First-principles data

[r2SCAN+rVV10] OH-terminated amorphous TiO2 (4.1 OH nm⁻²), RuO4 adsorbed, supercell area of 1.46 nm² (remark: not checked against measurements; one patch of a glass that a learned potential made): adsorption energy of the intact molecule, negative when bound = -0.72 eV